Calculated properties

- monoclinic hafnium oxide (P2_1/c), Al dopant on a Hf site complexed with a W dopant on a Hf site, charge 0, spin 1/2, about C1 symmetry, nucleus: W with 7 O at 1.93 to 2.20 Å, part of the defect and with the most spin: DD-PBE0 on HSE06 geometries net spin on the atom (in its Voronoi cell) 0.742 electrons
- Mg solute at the Σ9(114)[1-10] STGB in fcc Rh, on the most open Rh site of the GB, 1 solute/1.23 nm²: r2SCAN (remark: this method missed its lab check) segregation energy from a substitutional site in bulk Rh (negative if bound) -0.66 eV
- clean (110) surface of molybdenum, one impact of a neutral 50 eV Ar atom, impacting along the normal, in-plane distances 1.56 Å and 1.68 Å from two uppermost Mo atoms, at 0 K, when the force on the projectile peaks: r²SCAN molecular dynamics (remark: one trajectory, not a mean) force on the projectile 74.9 eV/Å, distance from the projectile to the nearest Mo atom 1.46 Å, depth of the projectile (below the host's highest atom, negative above it) 0.86 Å, kinetic energy of the projectile 2.17 eV
- pristine Ge(100) in the p(2×2) asymmetric-dimer structure, band of the rock of CH3 bonded to C (mixed with the N-C stretch of CH2 bonded to C and N; C-C stretch of CH3 bonded to C; the 2nd highest in wavenumber of 3 such; one mode per cell) at the reacting site after the step Hf(NEtMe)4 → Hf(NEtMe)3* + NEtMe*, 1.3 nm² supercell: rev-vdW-DF2 (remark: the product may have lower forms) harmonic wavenumber 866 cm-1
- SiO2(101) (α-cristobalite, 4.9 single silanols/nm²), band of the Hf-Cl stretch of Cl bonded to Hf (the higher in wavenumber of 2 such; one mode per cell) at the reacting site after the step O-HfCl3* + MeOH → O-HfCl2(OMe)* + HCl (earlier: HfCl4 binds at O-H and loses Cl as HCl), 1.6 nm² supercell: PBEsol (remark: not checked against measurements; the product may have lower forms; less sure, as it couples to atoms that were held) infrared intensity (per cell, field normal to the surface) 35 km/mol
- amorphous InGaZnO4 with a surface OH density of 6.9 nm⁻², surface O atom (bonded to Ga and In, and to Sn of the adsorbate; 0.3 Å below the adsorbate-free surface's top heavy atom) beside the adsorbed product of the step O-SnBr3* + H2O → O-SnBr2(OH)* + HBr (earlier: SnBr4 binds at O-H and loses Br as HBr), adsorbed at an areal density of 0.86/nm²: HSE06 ΔSCF on r²SCAN+rVV10 geometries (remark: its lab check passed, but had no case like this; one small patch, and a learned potential made the glass; the surface is metastable, as it has a lower form; the product may have lower forms) core-level O 1s binding energy (from the vacuum level of the adsorbate-free surface, calibrated to one measured line) 535.28 eV, core-level O 1s binding-energy shift (relative to the substrate's own line) 0.74 eV
- thermal ALD of Cu on Cu(111) from [Cu(Me-amd)]2, then O2, then H2, doses: 10 Pa for 2 s then 100 Pa for 10 s then 100 Pa for 10 s, with 5 s purges, Me-amd: N,N'-dimethylacetamidinate: a mean-field microkinetic model on rev-vdW-DF2 (worse than guessing on published processes) (remark: this model missed its lab check; the precursor already loosens a ligand as it lands; the model has no sink for the precursor's carbon, so any that stays limits growth; saturation is unsure, as dense layers rebuild the surface; unlimited, CVD-like growth from an endless supply of gas, with solid C favoured) net Cu growth per cycle (400 °C) 240000 atoms/nm²
- amorphous phase of GeSe2, reaction Se-Se + H2S → Se-SH + H-Se of one molecule with one Se-Se bond, at one 2.36 Å bond picked as typical, with the attacked Se bonded to 1 Se and 1 Ge, and the leaving Se to 1 Ge and 1 Se at an angle of 98° to the bond: PBE0-D3(BJ) on r²SCAN+rVV10 geometries (remark: not checked against measurements; a learned potential made the glass) energy of the molecule beside the bond before it reacts (relative to the free gas and the empty glass) -0.34 eV
- Ga-Zn-O in the amorphous phase (Ga:Zn at. ratio 2:1), Ga atom (bonded to 4 O at 1.84 to 1.92 Å), pristine, quenched model 5: r²SCAN with semicore states (remark: such values missed their lab check; a learned potential made the glass) quadrupole coupling C_Q of ⁷¹Ga -14.5 MHz
- In-Zn-O in the amorphous phase (In:Zn at. ratio 1:5), Zn atom (bonded to 4 O; 3.97 Å from the defect) at an O vacancy holding two H (charge 0; as two H on metals; the missing O was bonded to 4 Zn; nearest metals Zn at 1.9 Å, Zn at 1.9 Å, Zn at 2.3 Å, Zn at 2.4 Å and Zn at 3.1 Å): r2SCAN (remark: not checked against measurements; a learned potential made the glass; with the core hole its sign may differ) initial-state Zn 1s binding-energy shift (relative to its element's mean in the defect-free film) -0.58 eV, initial-state Zn 1s binding-energy shift (relative to the same atom without the defect) -0.30 eV
- H2* → 2 H* on the (112) facet of tetragonal WSi2, Si-terminated and precovered with 9.6 Cl per nm², 1.24 nm² surface supercell: RPBE//rev-vdW-DF2 (remark: the surface itself rearranges; the layer rearranges into a lower form than its reference; the barrier may be far too high, as the path may not begin at the reactant's lowest pose; the saddle has no imaginary mode on a rigid slab; counts from the reactant's rearranged layer; the search may have missed a lower arrangement of the layer; may include a further rebuilding of the surface; DFT didn't follow the whole path) reverse activation barrier from the separately adsorbed products 0.88 eV
- SiH2(NHtBu)2 adsorbed on Si(110), with one H on each top Si atom, intact molecule, surface coverage 0.60 nm^-2: rev-vdW-DF2//r²SCAN+rVV10 (remark: not checked against measurements) adsorption energy (negative if bound) -0.52 eV